DFT results

formula, space group, system, theory, result
Hf3SiO8, P-43m, -, DFT-r2SCAN, magnetic moment 0.0 μB per atom
YSc2Au3Sb4, "I-42d, tetragonal", -, r²SCAN+rVV10, bulk modulus 92 GPa
Fe6GeTe4Se4, "C222, orthorhombic", -, DFT-r2SCAN, largest atomic moment 3.10 μB; magnetisation 0.00 T; lead of parallel spins over the best other order -300.8 meV per magnetic atom
Ta4PtP, "P4/mcc, tetragonal", element: Pt, "r²SCAN, harmonic", "lowest optical phonon at Γ (negative if imaginary) by r2SCAN 65 cm⁻¹; highest phonon at Γ without the LO shift by r2SCAN 384 cm⁻¹; lowest phonon among the waves that double the cell (negative if imaginary) by r2SCAN 30 cm⁻¹; most imaginary phonon (negative, or 0 if there is none) by r2SCAN 0 cm⁻¹; top of the phonon spectrum by r2SCAN 384 cm⁻¹; mean phonon frequency by r2SCAN 160 cm⁻¹"